Relaxed structures from a DFT study of these cases:
- an O vacancy with added H near the interface of amorphous Al2O3 on amorphous SiO2
- an O vacancy near the interface of amorphous Al2O3 on amorphous SiO2

They can include metastable forms and reference structures, such as a clean host or a free molecule. Learned potentials proposed many of the starting structures, and made any amorphous part.

A periodic cell (Al52O147Si35, charge +2), relaxed in HSE06:
234
Lattice="11 0 0 0 11 0 0 0 24.3453" pbc="T T T"
Al 2.468 8.392 0.009
Al 5.436 1.057 0.105
Al 2.557 2.928 0.133
O 2.978 6.379 0.197
Si 7.168 7.462 0.296
O 1.084 2.008 0.372
Si 8.944 5.182 0.448
O 4.241 8.802 0.392
O 4.109 2.147 0.531
Al 6.094 4.902 0.62
O 2.336 10.335 0.596
Al 0.831 0.275 0.736
Al 10.568 2.857 0.868
Al 9.961 7.761 1.137
O 7.715 4.389 1.218
O 9.562 1.543 1.26
O 6.125 6.655 1.316
O 8.19 8.337 1.252
Al 3.817 10.187 1.526
O 5.236 0.221 1.724
O 9.622 6.076 1.667
O 2.006 8.024 1.67
O 2.7 3.732 1.763
Al 2.518 6.368 1.941
O 5.501 4.099 2.049
Al 4.224 2.965 2.178
O 10.984 3.636 2.409
O 10.67 8.532 2.466
O 0.678 10.92 2.506
Al 8.576 1.279 2.609
Al 7.745 9.109 2.842
Al 1.398 9.269 2.757
O 7.573 10.83 2.812
Al 7.164 4.078 3.027
Al 10.36 5.188 3.034
O 1.321 5.616 3.008
O 7.14 2.254 3.149
Al 5.567 6.727 3.067
Al 1.591 3.752 3.171
O 3.802 6.524 3.225
O 3.209 9.977 3.155
Al 5.96 0.87 3.262
O 4.433 2.018 3.649
O 6.382 8.216 3.595
O 8.789 4.436 3.707
Al 0.376 0.887 3.927
O 9.665 1.39 4.016
O 1.621 2.095 3.963
O 6.286 5.414 4.023
O 8.769 8.496 4.103
Al 10.453 7.979 4.224
O 1.162 8.57 4.341
O 2.808 4.117 4.437
O 10.277 6.253 4.427
Al 2.988 5.83 4.748
Al 3.868 10.36 4.748
O 5.6 10.916 4.742
Al 3.128 2.405 5.009
Al 7.445 8.119 5.298
Al 9.104 5.18 5.366
Al 9.435 2.366 5.472
O 0.357 10.909 5.457
O 3.019 0.64 5.641
O 10.751 3.489 5.579
O 3.436 8.892 5.664
Al 6.119 5.822 5.815
O 7.891 6.426 5.79
O 4.296 5.651 5.899
O 8.229 3.549 6.026
Al 1.65 8.491 5.998
O 8.003 9.812 6.016
O 1.941 6.698 6.1
O 5.913 7.604 6.211
O 10.509 8.456 6.162
Al 9.775 10.321 6.343
Al 6.593 10.867 6.266
Al 1.628 0.273 6.657
O 9.477 1.119 6.708
O 3.351 3.015 6.78
O 10.051 5.547 6.926
Al 4.586 8.494 6.915
O 5.989 4.457 7.063
O 6.788 1.387 7.162
Al 10.823 4.019 7.22
O 5.479 9.957 7.186
Al 7.086 3.141 7.25
Al 4.237 4.512 7.32
Al 10.127 7.203 7.355
O 1.782 9.678 7.469
Al 1.892 6.042 7.743
O 1.17 1.54 7.778
O 1.385 4.374 7.912
O 10.175 10.325 8.097
Al 10.36 1.207 8.376
Al 2.34 2.879 8.363
O 9.975 3.029 8.416
O 3.503 5.874 8.395
O 0.6 7.098 8.404
O 8.96 7.799 8.528
O 4.045 8.764 8.644
O 7.449 10.181 8.716
O 8.116 5.171 8.855
Al 7.098 0.923 8.965
Al 8.976 9.483 9.046
Al 5.771 9.553 8.953
O 7.071 2.876 9.114
O 4.09 3.629 9.083
Al 2.58 9.6 9.089
Al 7.735 6.767 9.308
O 5.5 0.321 9.523
Al 8.799 3.747 9.528
O 6.313 7.874 9.55
O 8.759 1.154 9.754
O 2.857 0.146 9.889
Al 5.641 3.568 9.986
O 1.794 2.814 10.115
Al 0.523 7.221 10.135
O 0.112 0.674 10.171
Al 3.735 5.358 10.166
O 1.827 8.545 10.441
O 5.534 5.243 10.483
O 1.897 6.095 10.525
O 9.351 9.758 10.702
Si 9.667 0.305 10.87
Al 4.447 0.616 10.915
Al 1.665 1.188 10.885
O 9.7 3.955 10.995
O 4.094 7.069 11.038
O 7.778 6.708 11.075
Al 5.926 6.993 11.195
O 5.374 2.359 11.27
O 10.289 7.199 11.252
Si 2.593 7.391 11.386
Al 1.44 3.747 11.631
O 3.228 4.238 11.81
O 5.338 10.569 11.975
O 3.054 0.984 12.095
O 7.443 3.675 12.089
Si 8.975 7.001 12.158
O 0.77 2.171 12.323
O 9.579 0.801 12.375
Si 8.984 4.151 12.436
Si 6.207 2.814 12.658
O 0.842 4.923 12.731
O 6.014 7.642 12.802
O 2.063 7.344 12.87
O 9.034 5.635 13.019
O 8.553 8.186 13.149
Si 10.445 1.838 13.278
Si 5.849 0.034 13.422
O 6.681 1.459 13.351
Si 3.657 4.046 13.423
O 9.592 3.164 13.535
O 5.261 3.836 13.487
Si 3.143 1.084 13.749
Si 1.579 5.976 13.693
Si 7.054 8.326 13.818
O 3.006 2.683 14.016
O 6.761 9.909 14.073
O 2.992 5.295 14.204
O 4.532 0.477 14.272
O 1.986 0.202 14.404
O 10.695 1.209 14.715
O 0.557 6.505 14.779
O 7.056 7.663 15.277
Si 0.88 0.507 15.555
Si 10.906 6.533 16.251
O 0.393 10.19 16.285
O 9.747 5.42 16.429
O 1.514 1.508 16.611
O 10.224 7.965 16.553
Si 6.856 7.838 16.866
O 5.355 7.361 17.216
O 1.131 6.295 17.253
O 7.128 9.411 17.283
Si 10.663 9.271 17.391
O 8.123 1.19 17.586
O 1.714 3.797 17.64
O 7.731 6.701 17.602
Si 8.787 5.501 17.745
O 8.133 4.008 17.907
Si 1.772 2.246 18.004
O 3.154 8.337 17.959
O 9.452 10.034 18.102
Si 7.951 10.599 18.073
Si 1.866 5.272 18.242
O 3.419 5.725 18.278
Si 4.205 7.15 18.293
O 3.237 1.899 18.601
Si 7.974 2.527 18.559
O 0.64 8.851 18.592
O 9.733 6.03 18.954
O 0.697 1.748 19.13
Si 2.161 8.969 19.055
O 6.498 2.301 19.213
O 2.516 10.507 19.253
O 7.241 10.774 19.53
O 1.117 5.258 19.683
Si 3.284 0.804 19.79
O 9.037 2.48 19.804
O 4.76 7.301 19.83
O 4.781 0.435 20.139
Si 6.291 0.961 20.113
Si 10.672 5.758 20.239
O 2.393 8.136 20.42
Si 0.796 1.442 20.736
O 2.396 1.347 21.056
O 9.746 4.746 21.082
Si 3.74 7.532 21.066
Si 9.57 3.175 21.175
O 0.044 0.124 21.274
O 0.004 6.899 21.295
O 0.053 2.627 21.532
O 6.59 1.326 21.637
O 3.46 6.201 21.92
O 4.364 8.614 22.099
O 9.938 9.006 22.119
O 8.536 2.888 22.378
Si 10.137 10.55 22.497
O 8.713 0.284 22.647
Si 0.016 7.877 22.554
Si 7.725 1.545 22.745
O 1.505 8.354 22.96
O 2.61 4.091 23.259
Si 3.533 5.393 23.304
Si 5.104 9.202 23.365
O 5.128 10.772 23.376
O 5.07 5 23.637
O 6.52 8.435 23.582
O 7.954 6.216 23.95
O 10.442 7.264 23.945
O 10.809 10.55 23.954
O 6.961 1.757 24.155
O 10.014 4.183 24.233

A periodic cell (Al52O147Si35, charge -1, net moment 1 μB), relaxed in HSE06:
234
Lattice="11 0 0 0 11 0 0 0 24.3453" pbc="T T T"
Al 2.35 8.497 0.043
Al 5.36 1.038 0.125
Al 2.471 2.926 0.152
O 2.874 6.332 0.239
Si 7.084 7.424 0.267
O 4.156 8.738 0.324
O 1 1.987 0.373
O 4.052 2.173 0.5
Si 8.85 5.163 0.456
Al 5.959 4.831 0.631
O 2.378 10.341 0.587
Al 0.863 0.248 0.757
Al 10.465 2.824 0.882
O 9.391 1.547 1.204
O 7.607 4.371 1.194
O 6.02 6.561 1.194
Al 9.804 7.776 1.235
O 8.049 8.332 1.242
Al 3.849 10.034 1.614
O 5.137 0.24 1.741
O 9.514 6.057 1.67
O 1.832 8.046 1.674
O 2.6 3.682 1.778
Al 2.345 6.37 1.952
O 5.392 4.101 2.101
Al 4.133 2.937 2.191
O 10.86 3.575 2.424
O 0.588 10.896 2.495
Al 8.463 1.298 2.604
O 10.481 8.561 2.59
Al 7.341 9.121 2.826
O 7.453 10.864 2.827
O 1.135 5.564 2.918
Al 5.378 6.831 2.931
O 5.706 8.535 2.857
Al 1.226 9.222 2.877
Al 7.09 4.145 3.049
O 7.041 2.297 3.135
Al 10.261 5.173 3.05
Al 1.476 3.73 3.191
O 3.636 6.483 3.207
O 3.024 9.937 3.152
Al 5.892 0.88 3.327
O 4.357 1.988 3.648
O 8.711 4.412 3.758
Al 0.279 0.899 3.924
O 1.585 2.053 3.914
O 6.318 5.656 3.905
O 9.574 1.419 3.971
O 8.297 8.342 4.027
Al 10.154 8.036 4.325
O 2.722 4.111 4.425
O 10.154 6.292 4.391
O 0.978 8.532 4.483
Al 3.779 10.351 4.673
O 5.472 10.843 4.744
Al 3.007 5.783 4.821
Al 3.089 2.378 4.995
Al 9.364 2.424 5.421
O 0.209 10.919 5.423
O 10.785 3.434 5.476
Al 9.138 5.218 5.454
O 2.923 0.583 5.605
O 3.512 8.854 5.561
Al 6.202 5.966 5.749
O 4.397 5.725 5.822
Al 7.893 8.223 5.776
O 7.954 6.4 6.019
O 6.079 7.789 6.034
Al 1.84 8.344 5.965
O 9.776 8.579 6.022
O 7.827 10.039 6.149
O 8.353 3.663 6.157
O 1.983 6.609 6.172
Al 6.376 0.015 6.359
Al 9.588 10.4 6.396
Al 1.517 0.185 6.58
O 6.487 1.676 6.602
O 9.447 1.227 6.691
O 3.482 2.995 6.671
Al 4.722 8.553 6.784
O 10.279 5.52 6.865
O 6.09 4.605 6.99
Al 7.048 3.158 7.209
Al 10.893 3.905 7.15
Al 4.356 4.537 7.285
O 1.638 9.54 7.318
O 5.497 9.989 7.48
O 1.135 1.519 7.635
O 1.484 4.25 7.732
Al 1.884 5.944 7.912
Al 9.93 6.644 8.117
Al 2.48 2.827 8.214
O 9.869 10.451 8.179
Al 10.373 1.252 8.299
O 3.588 5.821 8.32
O 3.901 8.456 8.325
O 10.047 3.038 8.502
O 8.777 7.938 8.615
O 0.589 6.934 8.684
Al 2.525 9.374 8.903
O 7.196 3.216 8.995
O 4.185 3.58 8.992
O 8.801 5.47 8.968
Al 5.551 9.151 9.196
Al 8.754 9.6 9.254
O 2.565 0.059 9.501
Al 7.75 6.759 9.465
O 6.199 7.52 9.543
Al 8.805 3.761 9.568
O 7.062 10.096 9.578
O 1.922 2.712 9.899
O 5.28 1.231 9.967
Al 5.678 3.252 10.026
O 10.936 0.836 10.077
Al 3.807 5.281 10.082
O 1.916 5.416 10.211
O 8.471 1.231 10.314
O 2.034 8.411 10.338
O 5.594 5.072 10.493
Al 0.957 6.925 10.549
Al 4.011 0.207 10.551
Al 6.837 0.603 10.648
O 4.479 9.539 10.598
Al 1.544 1.206 10.674
O 9.431 9.837 10.833
Si 9.658 0.395 11.031
O 4.087 6.877 11.08
O 10.358 7.228 11.121
O 9.301 3.895 11.209
O 7.82 6.601 11.208
Al 1.644 3.891 11.251
Al 5.901 6.729 11.258
O 6.333 2.711 11.573
Si 3.171 8.133 11.586
O 3.408 3.994 11.73
O 2.863 0.671 11.852
O 0.924 2.296 12.084
Si 9.134 7.03 12.133
O 1.935 7.184 12.389
O 0.876 4.861 12.497
O 9.922 0.785 12.563
O 6.015 7.694 12.731
Si 9.161 4.286 12.762
Si 6.427 0.277 13.075
Si 6.529 3.083 13.122
O 9.494 5.814 13.113
O 8.604 8.207 13.094
Si 10.81 1.963 13.237
Si 3.69 3.896 13.337
O 7.66 4.175 13.324
O 4.796 0.314 13.371
Si 3.325 0.884 13.438
Si 1.616 5.918 13.424
O 10.003 3.258 13.669
O 5.238 3.872 13.714
Si 7.094 8.389 13.7
O 6.885 1.673 13.849
O 3.133 2.439 13.84
O 6.916 9.983 13.918
O 2.953 5.175 14.025
O 2.46 10.988 14.463
O 0.314 1.372 14.633
O 0.731 6.488 14.636
O 7.007 7.744 15.187
Si 1.303 0.471 15.494
Si 0.055 6.516 16.087
O 0.563 10.221 16.154
O 9.88 5.428 16.355
O 10.403 7.968 16.391
O 1.919 1.357 16.672
Si 6.901 7.848 16.777
O 1.232 6.246 17.149
Si 10.792 9.295 17.217
O 7.168 9.416 17.227
O 5.452 7.312 17.267
O 7.853 6.724 17.445
O 8.204 1.206 17.489
O 1.728 3.733 17.661
Si 8.902 5.528 17.653
O 8.246 4.027 17.854
O 3.215 8.268 17.918
O 9.539 10.039 17.882
Si 1.916 2.189 18.029
Si 8.039 10.607 17.952
Si 1.904 5.24 18.193
O 3.472 5.657 18.241
Si 4.259 7.084 18.292
Si 8.058 2.531 18.476
O 0.715 8.905 18.476
O 3.345 1.971 18.759
O 9.781 6.078 18.91
Si 2.224 8.952 18.984
O 0.801 1.632 19.092
O 6.576 2.289 19.124
O 2.666 10.473 19.17
O 7.364 10.781 19.432
O 1.145 5.314 19.633
O 9.105 2.434 19.732
Si 3.377 0.752 19.822
O 4.73 7.226 19.853
Si 6.393 0.944 20.032
O 4.891 0.384 20.1
Si 10.69 5.765 20.216
O 2.366 8.116 20.359
Si 0.841 1.371 20.71
O 9.757 4.695 20.978
O 2.427 1.187 21.087
Si 9.63 3.123 21.114
Si 3.691 7.518 21.071
O 10.983 0.126 21.251
O 0.144 2.629 21.433
O 10.966 6.833 21.368
O 6.678 1.314 21.547
O 3.394 6.219 21.963
O 4.323 8.664 22.016
O 9.935 8.993 22.092
O 8.627 2.798 22.331
Si 10.124 10.53 22.509
Si 10.987 7.867 22.603
O 8.684 0.221 22.709
Si 7.728 1.515 22.739
O 1.497 8.341 22.925
O 2.48 4.083 23.256
Si 3.422 5.376 23.343
Si 5.045 9.174 23.335
O 5.139 10.743 23.372
O 6.439 8.364 23.51
O 4.949 4.906 23.626
O 7.957 6.23 23.911
O 10.862 10.551 23.924
O 10.43 7.389 24.044
O 6.864 1.778 24.073
O 9.931 4.169 24.241

A periodic cell (Al52O147Si35, charge -2), relaxed in HSE06:
234
Lattice="11 0 0 0 11 0 0 0 24.3453" pbc="T T T"
Al 2.328 8.738 0.041
Al 5.359 1.005 0.139
Al 2.501 2.912 0.145
Si 7.103 7.414 0.225
O 2.981 6.144 0.307
O 4.151 8.695 0.26
O 1.014 1.995 0.367
O 4.082 2.168 0.505
Si 8.869 5.165 0.451
Al 5.974 4.815 0.614
O 2.501 10.421 0.65
Al 0.958 0.276 0.824
Al 10.487 2.831 0.892
O 9.405 1.56 1.204
O 7.621 4.372 1.176
O 6.045 6.559 1.168
Al 9.817 7.782 1.236
O 8.053 8.349 1.194
O 1.864 8.075 1.619
O 9.51 6.067 1.669
Al 4.094 9.83 1.747
O 5.188 0.228 1.754
O 2.597 3.635 1.781
Al 2.358 6.388 1.922
O 5.398 4.102 2.086
Al 4.141 2.933 2.192
O 10.866 3.584 2.432
O 0.638 10.905 2.542
Al 8.49 1.315 2.613
O 5.604 8.63 2.648
O 10.513 8.567 2.58
Al 7.321 9.154 2.759
O 7.482 10.882 2.824
O 1.138 5.583 2.879
Al 5.357 6.86 2.882
Al 1.282 9.221 2.893
Al 7.092 4.165 3.037
O 7.061 2.315 3.135
Al 10.264 5.181 3.051
Al 1.489 3.754 3.19
O 3.63 6.538 3.205
O 3.063 9.911 3.165
Al 5.904 0.91 3.328
O 4.369 2.005 3.657
O 8.704 4.438 3.739
O 6.296 5.695 3.86
O 8.241 8.311 3.939
Al 0.313 0.899 3.98
O 9.603 1.422 3.979
O 1.583 2.091 3.952
Al 10.182 8.036 4.301
O 2.743 4.156 4.407
O 10.167 6.296 4.393
O 0.999 8.53 4.492
Al 3.767 10.383 4.695
O 5.475 10.836 4.7
Al 3.002 5.83 4.835
Al 3.089 2.411 5.014
Al 9.35 2.442 5.42
O 10.738 3.5 5.471
Al 9.146 5.22 5.466
O 3.502 8.853 5.509
O 0.251 10.922 5.471
O 2.93 0.612 5.628
Al 6.195 5.979 5.715
Al 7.894 8.232 5.704
O 4.386 5.802 5.847
O 6.083 7.816 5.893
O 9.753 8.614 5.94
O 7.941 6.408 5.977
Al 1.846 8.376 6.013
O 8.314 3.669 6.128
O 7.835 10.057 6.085
O 1.962 6.627 6.174
Al 6.385 0.02 6.31
Al 9.596 10.416 6.368
O 6.475 1.683 6.556
Al 1.559 0.173 6.668
O 9.44 1.238 6.676
O 3.457 3.042 6.665
Al 4.719 8.511 6.698
O 10.237 5.53 6.903
O 6.062 4.612 6.953
Al 7.017 3.165 7.193
Al 10.875 3.917 7.167
Al 4.336 4.566 7.319
O 1.731 9.545 7.38
O 5.489 9.97 7.372
O 1.111 1.567 7.619
O 1.461 4.272 7.737
Al 1.863 5.969 7.915
O 9.874 10.446 8.146
Al 2.467 2.862 8.239
Al 9.924 6.602 8.214
O 3.95 8.343 8.224
Al 10.369 1.257 8.29
O 3.545 5.814 8.362
O 10.014 3.039 8.495
O 8.755 7.912 8.609
O 0.58 6.926 8.701
O 7.165 3.241 8.972
O 4.152 3.566 8.972
O 8.765 5.45 9.011
Al 5.594 9.167 9.057
Al 2.761 9.357 9.072
Al 8.768 9.584 9.214
O 2.51 0.15 9.458
Al 7.719 6.749 9.505
O 7.083 10.134 9.463
Al 8.772 3.732 9.583
O 6.197 7.565 9.568
O 5.326 1.344 9.895
O 1.873 2.722 9.914
Al 5.645 3.299 10.015
O 10.898 0.842 10.067
Al 3.743 5.366 10.155
O 4.423 9.727 10.205
O 8.445 1.262 10.303
O 1.864 5.397 10.267
Al 4.007 0.362 10.415
O 2.041 8.399 10.393
O 5.545 5.128 10.456
Al 6.819 0.597 10.576
Al 0.967 6.963 10.581
Al 1.522 1.191 10.667
O 9.382 9.846 10.809
Si 9.62 0.401 11.015
O 10.3 7.198 11.051
O 9.274 3.86 11.222
O 7.778 6.585 11.24
O 4.009 6.896 11.192
Al 1.629 3.867 11.275
Al 5.819 6.791 11.27
O 6.284 2.801 11.579
O 2.95 0.756 11.803
O 3.394 3.991 11.753
Si 3.07 8.169 11.909
O 0.9 2.202 12.11
Si 9.12 7.008 12.116
O 1.738 7.059 12.394
O 9.861 0.751 12.56
O 0.836 4.687 12.596
O 6.041 7.751 12.731
Si 9.147 4.268 12.77
Si 6.412 0.303 13.047
Si 6.508 3.128 13.123
O 9.519 5.796 13.092
O 8.64 8.192 13.101
Si 10.761 1.914 13.244
O 7.644 4.217 13.345
Si 3.337 0.885 13.41
Si 3.67 3.895 13.361
O 4.813 0.326 13.456
Si 1.529 5.824 13.455
O 9.938 3.2 13.68
Si 7.129 8.427 13.684
O 6.901 1.701 13.802
O 5.217 3.889 13.759
O 3.127 2.432 13.858
O 6.989 10.029 13.875
O 2.914 5.161 14.056
O 2.423 0.004 14.412
O 0.232 1.323 14.659
O 0.673 6.395 14.69
O 7.028 7.791 15.186
Si 1.286 0.448 15.466
Si 0.017 6.483 16.132
O 0.6 10.17 16.146
O 9.837 5.406 16.419
O 10.383 7.945 16.43
O 1.883 1.333 16.666
Si 6.886 7.866 16.769
O 1.192 6.228 17.202
O 5.429 7.325 17.244
Si 10.797 9.287 17.215
O 7.153 9.431 17.237
O 8.182 1.227 17.514
O 7.823 6.744 17.475
O 1.74 3.705 17.69
Si 8.859 5.542 17.706
O 9.543 10.065 17.848
O 8.193 4.048 17.922
O 3.195 8.264 17.923
Si 8.039 10.616 17.947
Si 1.921 2.152 18.025
Si 1.892 5.216 18.216
O 3.456 5.651 18.243
Si 4.245 7.08 18.278
Si 8.047 2.538 18.518
O 0.7 8.92 18.501
O 3.362 1.912 18.729
O 9.746 6.092 18.961
Si 2.211 8.93 19.007
O 0.823 1.606 19.117
O 6.586 2.279 19.204
O 2.678 10.434 19.254
O 7.385 10.76 19.439
O 9.126 2.438 19.748
O 1.124 5.28 19.655
Si 3.399 0.737 19.84
O 4.73 7.206 19.837
O 4.911 0.38 20.14
Si 6.423 0.908 20.075
Si 10.68 5.76 20.244
O 2.354 8.05 20.356
Si 0.878 1.387 20.74
O 9.748 4.697 21.018
O 2.469 1.227 21.1
Si 9.637 3.121 21.137
Si 3.699 7.492 21.067
O 0.058 0.138 21.332
O 0.158 2.643 21.442
O 10.978 6.833 21.388
O 6.759 1.203 21.591
O 3.434 6.214 21.992
O 4.336 8.684 21.954
O 9.988 9.011 22.137
O 8.632 2.786 22.349
Si 0.026 7.862 22.624
Si 10.213 10.532 22.591
O 8.788 0.237 22.83
Si 7.773 1.486 22.796
O 1.541 8.339 22.934
O 2.562 4.011 23.198
Si 3.491 5.315 23.343
Si 5.052 9.154 23.292
O 5.173 10.718 23.368
O 6.442 8.332 23.459
O 5.04 4.859 23.557
O 7.994 6.23 23.886
O 10.985 10.502 23.995
O 6.873 1.749 24.101
O 10.467 7.379 24.058
O 9.957 4.175 24.243

A periodic cell (Al52O148Si35), relaxed in r2SCAN:
235
Lattice="11 0 0 0 11 0 0 0 24.3453" pbc="T T T"
Al 2.412 8.415 0.04
Al 5.374 0.997 0.118
Al 2.49 2.883 0.131
O 2.892 6.339 0.206
Si 7.128 7.388 0.266
O 1.032 1.936 0.381
Si 8.9 5.127 0.442
O 4.216 8.707 0.381
O 4.06 2.119 0.492
Al 6.005 4.791 0.592
O 2.407 10.305 0.603
Al 0.889 0.198 0.769
Al 10.506 2.781 0.883
O 9.442 1.502 1.232
O 7.652 4.326 1.17
O 6.063 6.525 1.202
Al 9.862 7.737 1.226
O 8.101 8.29 1.254
Al 3.85 10.019 1.626
O 5.169 0.191 1.741
O 9.546 6.022 1.676
O 1.898 8.013 1.694
O 2.624 3.643 1.772
Al 2.386 6.327 1.935
O 5.434 4.042 2.057
Al 4.162 2.9 2.168
O 10.897 3.517 2.442
O 0.647 10.837 2.524
Al 8.513 1.243 2.623
O 10.553 8.478 2.604
Al 7.446 9.054 2.844
O 7.513 10.8 2.832
O 1.172 5.529 2.906
Al 5.419 6.76 2.939
Al 1.295 9.169 2.9
Al 7.119 4.084 3.017
Al 10.292 5.12 3.036
O 5.833 8.441 3.017
O 7.083 2.241 3.145
Al 1.514 3.69 3.183
O 3.67 6.433 3.203
O 3.115 9.874 3.213
Al 5.927 0.845 3.274
O 4.379 1.966 3.639
O 8.733 4.377 3.712
Al 0.315 0.821 3.942
O 6.297 5.54 3.917
O 9.611 1.34 4.023
O 1.562 2.032 4.004
O 8.432 8.272 4.059
Al 10.244 7.899 4.311
O 2.742 4.07 4.433
O 10.245 6.167 4.451
O 1.014 8.488 4.516
Al 3.907 10.255 4.749
Al 3.006 5.749 4.806
O 5.583 10.906 4.759
Al 3.115 2.332 5.007
Al 9.167 5.03 5.432
Al 9.381 2.298 5.495
O 0.267 10.828 5.453
O 2.997 0.514 5.606
O 10.632 3.509 5.565
O 3.578 8.728 5.611
Al 6.197 5.823 5.749
Al 7.833 8.065 5.731
O 4.374 5.677 5.854
O 7.961 6.259 5.913
O 8.165 3.445 6.03
Al 1.894 8.308 5.995
O 7.996 9.902 6.043
O 1.962 6.56 6.169
O 6.09 7.617 6.156
O 9.911 8.318 6.157
Al 6.55 10.879 6.301
Al 9.717 10.32 6.428
Al 1.603 0.14 6.601
O 3.473 2.943 6.698
O 9.506 1.105 6.762
Al 4.696 8.36 6.922
O 6.028 4.482 7.03
O 10.088 5.475 7.007
O 6.701 1.35 7.236
O 5.519 9.865 7.192
Al 7.025 3.093 7.281
Al 10.849 3.943 7.254
Al 4.282 4.517 7.311
O 1.746 9.517 7.356
Al 10.062 7.115 7.506
O 1.216 1.454 7.685
O 1.482 4.235 7.732
Al 1.861 5.934 7.934
O 10.158 10.288 8.17
Al 2.459 2.794 8.296
O 3.57 5.892 8.348
Al 10.49 1.181 8.377
O 0.568 7.092 8.447
O 10.011 2.956 8.461
O 8.836 7.795 8.585
O 4.012 8.688 8.571
O 7.425 10.236 8.855
O 4.118 3.589 8.991
O 8.216 5.096 9.017
Al 2.507 9.47 9.038
Al 5.744 9.515 8.965
O 6.981 2.895 9.094
Al 6.925 0.943 9.178
Al 8.947 9.477 9.181
Al 7.69 6.673 9.403
O 5.284 0.19 9.545
O 6.271 7.851 9.562
Al 8.812 3.58 9.653
O 2.615 0.024 9.825
O 1.826 2.769 9.977
Al 5.595 3.627 9.994
O 8.531 1.367 10.062
O 1.726 5.531 10.116
O 10.989 0.83 10.167
Al 3.656 5.433 10.187
Al 0.693 6.986 10.259
O 1.862 8.348 10.334
O 5.529 5.328 10.399
Al 1.677 1.232 10.841
O 9.291 9.909 10.808
Si 9.583 0.464 10.974
O 9.898 3.987 11.012
Al 4.32 0.018 11.067
O 3.979 6.967 11.124
O 7.744 6.751 11.164
Al 5.847 7.03 11.222
O 10.283 7.3 11.151
Al 1.419 3.984 11.291
O 5.603 2.585 11.356
Si 2.956 8.132 11.614
O 3.265 4.254 11.699
O 3.759 9.462 11.694
O 5.869 10.98 11.927
O 3.135 1.022 12.023
Si 9.019 7.112 12.136
O 7.657 3.892 12.177
O 0.889 2.3 12.251
O 9.698 0.914 12.501
Si 9.213 4.297 12.468
O 0.884 5.091 12.555
Si 6.365 3.068 12.696
O 2.025 7.517 12.777
O 5.999 7.865 12.763
O 9.241 5.792 13.037
O 8.58 8.296 13.134
Si 10.635 1.995 13.28
Si 3.72 4.142 13.293
Si 6.12 0.323 13.448
O 5.339 4.11 13.443
Si 1.63 6.103 13.54
O 6.836 1.801 13.588
O 9.818 3.336 13.595
Si 3.284 1.173 13.663
Si 7.077 8.511 13.772
O 3.157 2.764 13.961
O 3.026 5.403 14.052
O 6.926 10.103 14.129
O 4.675 0.562 14.179
O 2.161 0.281 14.4
O 10.918 1.4 14.742
O 0.634 6.525 14.722
O 7.017 7.776 15.221
Si 1.042 0.568 15.527
Si 10.963 6.553 16.173
O 0.456 10.226 16.169
O 9.806 5.44 16.417
O 10.276 7.991 16.477
O 1.673 1.433 16.711
Si 6.868 7.883 16.814
O 1.153 6.316 17.231
O 5.394 7.363 17.242
Si 10.712 9.321 17.277
O 7.129 9.448 17.278
O 7.785 6.748 17.519
O 8.138 1.241 17.564
O 1.696 3.792 17.673
Si 8.835 5.551 17.722
O 8.177 4.055 17.936
O 3.181 8.352 17.948
O 9.491 10.088 17.981
Si 7.983 10.638 18.025
Si 1.817 2.248 18.069
Si 1.865 5.289 18.23
O 3.426 5.726 18.259
Si 4.219 7.152 18.292
O 0.661 8.92 18.515
Si 7.998 2.56 18.56
O 3.27 1.966 18.733
O 9.741 6.095 18.964
Si 2.168 8.986 19.028
O 0.727 1.74 19.186
O 6.519 2.321 19.22
O 2.558 10.513 19.278
O 7.304 10.799 19.506
O 1.122 5.304 19.682
O 9.052 2.459 19.817
Si 3.315 0.801 19.858
O 4.722 7.282 19.851
Si 6.333 0.963 20.108
O 4.824 0.419 20.154
Si 10.67 5.777 20.251
O 2.335 8.111 20.382
Si 0.807 1.42 20.791
O 2.407 1.298 21.137
O 9.745 4.727 21.053
Si 3.671 7.511 21.069
Si 9.572 3.16 21.195
O 0.036 0.105 21.314
O 10.977 6.869 21.371
O 6.625 1.306 21.634
O 0.053 2.61 21.578
O 3.38 6.18 21.925
O 4.297 8.609 22.081
O 9.91 8.995 22.15
O 8.523 2.889 22.396
Si 0.003 7.88 22.612
Si 10.132 10.533 22.55
O 8.723 0.294 22.723
Si 7.712 1.544 22.787
O 1.511 8.365 22.942
O 2.486 4.064 23.261
Si 3.434 5.355 23.309
Si 5.074 9.134 23.36
O 5.164 10.703 23.373
O 6.479 8.334 23.517
O 4.964 4.896 23.61
O 7.999 6.197 23.904
O 10.48 7.331 24.046
O 10.834 10.5 23.993
O 6.881 1.762 24.156
O 10.003 4.141 24.25
